Simulation summary

[r2SCAN+rVV10] (0001)-oriented ScGeSe3 surface [No. 162]: surface energy = 0.1 J/m²
[RPA, on RPBE's structures] (001)-oriented Pd2RuTi2 surface [No. 139], sites: 1: adsorption energy of H in the RPA = -0.28 eV, adsorption energy of OH in the RPA = -0.41 eV, adsorption energy of H less that of OH in the RPA = 0.13 eV
[r2SCAN+rVV10] Ba5P3 [No. 166]: volume = 45 Å³ per atom
[r²SCAN] MnSrTeO6 [No. 149]: magnetic moment = 0.0 μB per atom